{"formula": "adsorbed CH3CH2OH on Ru(0001) with preadsorbed C2H5 at 4.9 per nm²", "case": "1.02 nm² surface supercell", "xc": "rev-vdW-DF2", "remark": "the layer has a lower arrangement that the search missed; the search may have missed a lower arrangement of the layer", "minimum adsorbate–surface O–Ru distance [Å]": 2.34, "longest C-H bond length in the adsorbate [Å]": 1.11, "C–C bond length in the adsorbate [Å]": 1.51, "carbon–oxygen bond length in the adsorbate [Å]": 1.45, "oxygen–hydrogen bond length in the adsorbate [Å]": 0.99}